Calculated properties

r²SCAN+rVV10 gives wurtzite ZnO(0001), hydroxylated at 5.6 bridging OH per nm², with Br substituted for 0.9 OH per nm² (1.08 nm² cell) (remark: a rebuilt layer, which a real surface needn't reach; from a provisional projection; the polar slab has an unscreened field) an initial mean ICOHP of intact Zn–O backbonds, surface Zn later bonded to 1 added Br of -1.95 eV and a mean ICOHP of the intact Zn–O back bonds after modification, for surface Zn bonded to 1 added Br of -2.09 eV.

r²SCAN+rVV10 predicts that structurally rearranged OH-functionalized amorphous Al2O3 that has adsorbed 5.4 HF molecules per square nanometer (1.11 nm² cell) (remark: a rebuilt layer, which a real surface needn't reach; from a provisional projection; one patch of a glass that a learned potential made) has an initial mean ICOHP of intact Al–O backbonds, surface Al later bonded to 1 added F of -5.23 eV and a mean ICOHP of the intact Al–O back bonds after modification, for surface Al bonded to 1 added F of -5.04 eV.

r²SCAN+rVV10 predicts that a structurally rearranged, initially clean (001) face of monoclinic HfO2 that has adsorbed 5.7 HCl molecules per square nanometer (1.05 nm² cell) (remark: a rebuilt layer, which a real surface needn't reach; from a provisional projection) has an initial mean ICOHP of intact Hf–O backbonds, surface Hf later bonded to 1 added Cl of -5.20 eV and a mean ICOHP of the intact Hf–O back bonds after modification, for surface Hf bonded to 1 added Cl of -4.76 eV.

r²SCAN+rVV10 gives a rearranged form of amorphous InGaZnO4 with OH, after adsorbing 5.2 HCl per nm² (1.16 nm² cell) (remark: a rebuilt layer, which a real surface needn't reach; from a provisional projection; one patch of a glass that a learned potential made) an initial mean ICOHP of intact Zn–O backbonds, surface Zn later bonded to 1 added Cl of -1.83 eV and a mean ICOHP of the intact Zn–O back bonds after modification, for surface Zn bonded to 1 added Cl of -1.69 eV.

r²SCAN+rVV10 predicts that initially clean anatase TiO2(101) after adsorption of 3.4 HBr/nm² (1.16 nm² cell) (remark: from a provisional projection) has an initial mean ICOHP of intact Ti–O backbonds, surface Ti later bonded to 1 added Br of -4.78 eV and a mean ICOHP of the intact Ti–O back bonds after modification, for surface Ti bonded to 1 added Br of -4.01 eV.

r²SCAN+rVV10 gives structurally rearranged OH-functionalized amorphous SiO2 that has adsorbed 1.4 HCl molecules per square nanometer (1.45 nm² cell) (remark: a rebuilt layer, which a real surface needn't reach; from a provisional projection; one patch of a glass that a learned potential made) an initial mean ICOHP of intact Si–O backbonds, surface Si later bonded to 1 added Cl of -8.71 eV and a mean ICOHP of the intact Si–O back bonds after modification, for surface Si bonded to 1 added Cl of -8.70 eV.